ωB97M-V/SMD//B3LYP-D4 run on the first intermediate in the aqueous cleavage of the Si-O bond of Si(OH)3-OAs(OH)2 (a cluster model of arsenic-doped oxide) by HF with H3PO4, 3 further explicit waters, etchant at 1 mol/L, its parts already together, associative path; at this point: adduct finished: WBI of the Si–O bond to the leaving group = 0.65, IAO-derived charge of the silicon center = 1.89 e, IAO charge on the leaving O = -0.93 e, Wiberg bond index (WBI) for the new Si-F bond = 0.47
ωB97M-V/SMD//B3LYP-D4 run on intermediate in the aqueous cleavage of the Si-O bond of Si(CH2SiH3)(OH)2-OSiH3 (a cluster model of a low-k film or a silane's monolayer) by water (helped by H3PO4), 3 further explicit waters, etchant at 1 mol/L, associative path; at this point: adduct finished: WBI of the Si–O bond to the leaving group = 0.39, IAO-derived charge of the silicon center = 1.78 e, IAO charge on the leaving O = -0.84 e
ωB97M-V/SMD//B3LYP-D4 run on the third transition state in the aqueous cleavage of the Si-O bond of Si(OH)3-OPO(OH)2 (a cluster model of phosphosilicate glass) by H2F3⁻, 3 further explicit waters, etchant at 1 mol/L, associative path; at this point: Si-O breaks and H transfer finished: WBI of the Si–O bond to the leaving group = 0.08, IAO-derived charge of the silicon center = 1.99 e, IAO charge on the leaving O = -0.99 e
ωB97M-V/SMD//B3LYP-D4 run on the second transition state in the aqueous cleavage of the Si-O bond of Si(OH)3-OSi(OH)2F (a cluster model of SiO2) by water, 3 further explicit waters, in pure water, associative path; at this point: H transfer finished: WBI of the Si–O bond to the leaving group = 0.55, IAO-derived charge of the silicon center = 1.89 e, IAO charge on the leaving O = -1.04 e
ωB97M-V/SMD//B3LYP-D4 run on first intermediate in the aqueous cleavage of the Si-O bond of SiF3-OZr(OH)3 (a cluster model of a silicate of Zr) by H3PO4, 3 further explicit waters, etchant at 1 mol/L, associative path; at this point: adduct finished: WBI of the Si–O bond to the leaving group = 0.72, IAO-derived charge of the silicon center = 2.00 e, IAO charge on the leaving O = -0.89 e
ωB97M-V/SMD//B3LYP-D4 run on second transition state in the aqueous cleavage of the Si-O bond of Si(OH)3-OGe(OH)3 (a cluster model of SiGe's oxide) by H2F3⁻, 3 further explicit waters, etchant at 1 mol/L, associative path; at this point: H transfer finished: WBI of the Si–O bond to the leaving group = 0.45, IAO-derived charge of the silicon center = 1.92 e, IAO charge on the leaving O = -0.88 e
ωB97M-V/SMD//B3LYP-D4 run on 2nd intermediate of water cleaving the Si–O bond of SiF3–OSiH3 (cluster model, SiO2) in aqueous solution, 6 further explicit waters, in pure water, associative path; at this point: adduct finished: WBI of the Si–O bond to the leaving group = 0.66, IAO-derived charge of the silicon center = 2.00 e, IAO charge on the leaving O = -1.01 e
ωB97M-V/SMD//B3LYP-D4 run on fourth intermediate in the aqueous cleavage of the Si-O bond of SiF3-OGa(OH)2(H2O) (a cluster model of a silicate of Ga) by HF2⁻, 3 further explicit waters, etchant at 1 mol/L, associative path; at this point: adduct finished: WBI of the Si–O bond to the leaving group = 0.24, IAO-derived charge of the silicon center = 2.03 e, IAO charge on the leaving O = -0.68 e
ωB97M-V/SMD//B3LYP-D4 run on fifth transition state in the aqueous cleavage of the Si-O bond of SiF3-OAl(OH)3⁻ (a cluster model of a silicate of Al) by water, 3 further explicit waters, in pure water, associative path; at this point: H transfer finished: WBI of the Si–O bond to the leaving group = 0.41, IAO-derived charge of the silicon center = 1.95 e, IAO charge on the leaving O = -0.85 e
ωB97M-V/SMD//B3LYP-D4 run on first transition state in the aqueous cleavage of the Si-O bond of SiF3-OAl(OH)2(H2O) (a cluster model of a silicate of Al) by OH⁻, 3 further explicit waters, etchant at 1 mol/L, associative path; at this point: Si-O forms finished: WBI of the Si–O bond to the leaving group = 0.89, IAO-derived charge of the silicon center = 2.07 e, IAO charge on the leaving O = -1.06 e, WBI of the forming Si–O bond = 0.12
ωB97M-V/SMD//B3LYP-D4 run on IM3 in the aqueous-phase attack of H3PO4 on the Si-O bond of SiF3-OSiH3 (SiO2 cluster model), 2 further explicit waters, etchant at 1 mol/L, associative path; at this point: adduct finished: WBI of the Si–O bond to the leaving group = 0.41, IAO-derived charge of the silicon center = 1.97 e, IAO charge on the leaving O = -0.84 e
ωB97M-V/SMD//B3LYP-D4 run on the fourth transition state in the aqueous cleavage of the Si-O bond of SiF3-OSi(OH)3 (a cluster model of SiO2) by water (helped by acetic acid), 3 further explicit waters, etchant at 1 mol/L, associative path; at this point: Si-O breaks finished: WBI of the Si–O bond to the leaving group = 0.05, IAO-derived charge of the silicon center = 2.03 e, IAO charge on the leaving O = -0.91 e
ωB97M-V/SMD//B3LYP-D4 run on first transition state in the aqueous cleavage of the Si-O bond of Si(OH)3-OGa(OH)2(H2O) (a cluster model of a silicate of Ga) by HF with H3O⁺, 3 further explicit waters, etchant at 1 mol/L, its parts already together, associative path; at this point: Si-F forms finished: WBI of the Si–O bond to the leaving group = 0.75, IAO-derived charge of the silicon center = 1.89 e, IAO charge on the leaving O = -1.00 e, WBI of the forming Si–F bond = 0.28
ωB97M-V/SMD//B3LYP-D4 run on TS1 for H3O⁺ acid hydrolysis of the Si-O bond in SiF3-OSi(OH)3, a SiO2 cluster model, in water, 1 further explicit water, etchant at 1 mol/L, associative path; at this point: Si-O forms finished: WBI of the Si–O bond to the leaving group = 0.76, IAO-derived charge of the silicon center = 2.12 e, IAO charge on the leaving O = -1.02 e, WBI of the forming Si–O bond = 0.11
ωB97M-V/SMD//B3LYP-D4 run on second intermediate in the aqueous cleavage of the Si-O bond of SiF2-O in the ring SiF2O(SiH2O)3 (a cluster model of SiO2) by H3PO4, 3 further explicit waters, etchant at 1 mol/L, associative path; at this point: adduct finished: WBI of the Si–O bond to the leaving group = 0.40, IAO-derived charge of the silicon center = 1.99 e, IAO charge on the leaving O = -0.85 e
ωB97M-V/SMD//B3LYP-D4 run on first transition state in the aqueous cleavage of the Si-O bond of Si(OH)2F-OH by H3PO4 with H3O⁺, 3 further explicit waters, etchant at 1 mol/L, its parts already together, associative path; at this point: Si-O forms finished: WBI of the Si–O bond to the leaving group = 0.74, IAO-derived charge of the silicon center = 1.96 e, IAO charge on the leaving O = -0.90 e, WBI of the forming Si–O bond = 0.22
ωB97M-V/SMD//B3LYP-D4 run on second transition state in the aqueous cleavage of the Si-O bond of Si(OSiH3)(CH3)2-OSiH3 (a cluster model of a low-k organosilicate) by HF with HCl, 3 further explicit waters, etchant at 1 mol/L, its parts already together, associative path; at this point: Si-O breaks finished: WBI of the Si–O bond to the leaving group = 0.18, IAO-derived charge of the silicon center = 1.72 e, IAO charge on the leaving O = -0.88 e
ωB97M-V/SMD//B3LYP-D4 run on second transition state in the aqueous cleavage of the Si-O bond of SiF3-OHf(OH)3 (a cluster model of a silicate of Hf) by HF, 3 further explicit waters, etchant at 1 mol/L, associative path; at this point: 2 H transfers finished: WBI of the Si–O bond to the leaving group = 0.72, IAO-derived charge of the silicon center = 2.04 e, IAO charge on the leaving O = -0.95 e
ωB97M-V/SMD//B3LYP-D4 run on third intermediate along the aqueous OH⁻ etching pathway of SiO2, modeled as Si-O bond cleavage in the SiF3-OSi(OH)3 cluster, 4 further explicit waters, etchant at 1 mol/L, associative path; at this point: adduct finished: WBI of the Si–O bond to the leaving group = 0.57, IAO-derived charge of the silicon center = 1.93 e, IAO charge on the leaving O = -1.05 e
ωB97M-V/SMD//B3LYP-D4 run on third transition state in the aqueous cleavage of the Si-O bond of Si(CH2Cl)(CH3)2-OSiH3 (a cluster model of a silylated oxide or low-k film) by water, 3 further explicit waters, in pure water, associative path; at this point: Si-O breaks and 2 H transfers finished: WBI of the Si–O bond to the leaving group = 0.31, IAO-derived charge of the silicon center = 1.53 e, IAO charge on the leaving O = -1.00 e
ωB97M-V/SMD//B3LYP-D4 run on third intermediate in the aqueous cleavage of the Si-O bond of Si(NH2)3-OSiH3 (a cluster model of silicon oxynitride) by two HF, 3 further explicit waters, etchant at 1 mol/L, its parts already together, associative path; at this point: adduct finished: WBI of the Si–O bond to the leaving group = 0.56, IAO-derived charge of the silicon center = 1.83 e, IAO charge on the leaving O = -1.02 e
ωB97M-V/SMD//B3LYP-D4 run on first intermediate on the neutral-water route for aqueous cleavage of the Si–O bond of Si(OH)3–OSi(OSiH3)3 (cluster model of SiO2), 3 further explicit waters, in pure water, associative path; at this point: adduct finished: WBI of the Si–O bond to the leaving group = 0.59, IAO-derived charge of the silicon center = 1.88 e, IAO charge on the leaving O = -1.03 e
ωB97M-V/SMD//B3LYP-D4 run on second transition state in the aqueous cleavage of the Si-O bond of SiF3-OGa(OH)2(H2O) (a cluster model of a silicate of Ga) by F⁻, 3 further explicit waters, etchant at 1 mol/L, associative path; at this point: H transfer finished: WBI of the Si–O bond to the leaving group = 0.66, IAO-derived charge of the silicon center = 2.06 e, IAO charge on the leaving O = -0.91 e
ωB97M-V/SMD//B3LYP-D4 run on second transition state in the aqueous cleavage of the Si-O bond of Si(OH)3-OH by OH⁻, no further explicit waters, etchant at 1 mol/L, associative path; at this point: Si-O breaks finished: WBI of the Si–O bond to the leaving group = 0.21, IAO-derived charge of the silicon center = 1.91 e, IAO charge on the leaving O = -1.10 e
ωB97M-V/SMD//B3LYP-D4 run on fourth transition state in the aqueous cleavage of the Si-O bond of SiF3-OTi(OH)3 (a cluster model of a silicate of Ti) by water (helped by H3PO4), 3 further explicit waters, etchant at 1 mol/L, associative path; at this point: Si-O breaks and H transfer finished: WBI of the Si–O bond to the leaving group = 0.19, IAO-derived charge of the silicon center = 1.96 e, IAO charge on the leaving O = -0.59 e
ωB97M-V/SMD//B3LYP-D4 run on the first transition state in the aqueous cleavage of the Si-O bond of Si(C6H5)(OH)2-OSiH3 (a cluster model of a low-k film or a silane's monolayer) by HF, 3 further explicit waters, etchant at 1 mol/L, associative path; at this point: Si-F forms finished: WBI of the Si–O bond to the leaving group = 0.63, IAO-derived charge of the silicon center = 1.81 e, IAO charge on the leaving O = -1.03 e, WBI of the forming Si–F bond = 0.22
ωB97M-V/SMD//B3LYP-D4 run on intermediate formed during F⁻-induced Si–O scission of the SiO2 model cluster Si(OSiH3)F2-OSiH3 in water, no further explicit waters, etchant at 1 mol/L, associative path; at this point: adduct finished: WBI of the Si–O bond to the leaving group = 0.68, IAO-derived charge of the silicon center = 1.99 e, IAO charge on the leaving O = -1.03 e
ωB97M-V/SMD//B3LYP-D4 run on fourth transition state for breaking the Si-O bond of SiF3-OSiH3 by HF2⁻ in water, with SiF3-OSiH3 as a cluster model of SiO2, 2 further explicit waters, etchant at 1 mol/L, associative path; at this point: Si-O breaks finished: WBI of the Si–O bond to the leaving group = 0.03, IAO-derived charge of the silicon center = 2.09 e, IAO charge on the leaving O = -0.93 e
ωB97M-V/SMD//B3LYP-D4 run on the second transition state in the aqueous cleavage of the Si-O bond of SiF-O at a corner of the cube Si8O12, whose other corners bear H (a cluster model of SiO2) by HF, 3 further explicit waters, etchant at 1 mol/L, associative path; at this point: H transfer finished: WBI of the Si–O bond to the leaving group = 0.39, IAO-derived charge of the silicon center = 1.99 e, IAO charge on the leaving O = -0.89 e
ωB97M-V/SMD//B3LYP-D4 run on intermediate in the aqueous cleavage of the Si-O bond of Si(C(CH3)3)(OH)2-OSiH3 (a cluster model of a low-k film or a silane's monolayer) by acid hydrolysis with H3O⁺, 3 further explicit waters, etchant at 1 mol/L, associative path; at this point: adduct finished: WBI of the Si–O bond to the leaving group = 0.40, IAO-derived charge of the silicon center = 1.75 e, IAO charge on the leaving O = -0.83 e
ωB97M-V/SMD//B3LYP-D4 run on the first transition state in the aqueous cleavage of the Si-O bond of Si(CH3)(OH)2-OSiH3 (a cluster model of a low-k organosilicate) by F⁻, no further explicit waters, etchant at 1 mol/L, associative path; at this point: Si-F forms finished: WBI of the Si–O bond to the leaving group = 0.64, IAO-derived charge of the silicon center = 1.82 e, IAO charge on the leaving O = -1.03 e, WBI of the forming Si–F bond = 0.18
ωB97M-V/SMD//B3LYP-D4 run on SiF3-OSi(OH)3 cluster model of SiO2 in the second intermediate state of silicon–oxygen bond scission by HF2⁻ in water, 6 further explicit waters, etchant at 1 mol/L, associative path; at this point: adduct finished: WBI of the Si–O bond to the leaving group = 0.57, IAO-derived charge of the silicon center = 1.98 e, IAO charge on the leaving O = -1.04 e